Crystal	Symmetry	Case	Functional	Remark	Result
Ba<sub>2</sub>EuReO<sub>6</sub>	Fm-3m	-	PBEsol	not the ground state	density of electronic states g(E) within roughly 0.2 eV on either side of the Fermi level 0.551 states/eV per atom; near-E<sub>F</sub> spin polarization 24.09 %; largest on-site spin moment 6.259 Bohr magnetons
Zr<sub>4</sub>CoPt(100) surface	I422	9.7 Å thick film	HSE06	-	density of electronic states g(E) within roughly 0.2 eV on either side of the Fermi level 0.759 states/eV per atom
NiPt	-	slab cut parallel to the (001) plane, roughly 8 Å in thickness, outermost Ni sites occupied by Co	GAM	-	density of electronic states g(E) within roughly 0.2 eV on either side of the Fermi level 1.534 states/eV per atom; near-E<sub>F</sub> spin polarization -80.01 %; largest on-site spin moment 2.151 Bohr magnetons
Sr<sub>2</sub>IrO<sub>3</sub>(100) surface	Immm	3.6 Å thick film	vdW-DF-cx	-	density of electronic states g(E) within roughly 0.2 eV on either side of the Fermi level 0.280 states/eV per atom
Ir3Sn4	R-3m	(10-11) surface, 7.1 Å film	r²SCAN	doubtful	density of electronic states g(E) within roughly 0.2 eV on either side of the Fermi level 0.428 states/eV per atom
orthorhombic Cu<sub>2</sub>GeSe<sub>3</sub>(010) surface	Imm2	5.8 Å thick film	LDA	-	density of electronic states g(E) within roughly 0.2 eV on either side of the Fermi level 0.255 states/eV per atom
Sc<sub>2</sub>ZrIn(100) surface	I4/mmm	8.8 Å thick film	PBEsol	-	density of electronic states g(E) within roughly 0.2 eV on either side of the Fermi level 1.679 states/eV per atom
Pd<sub>3</sub>Te<sub>2</sub>	-	slab cut parallel to the (010) plane, roughly 11 Å in thickness, outermost Te sites occupied by S	r²SCAN	doubtful	density of electronic states g(E) within roughly 0.2 eV on either side of the Fermi level 0.487 states/eV per atom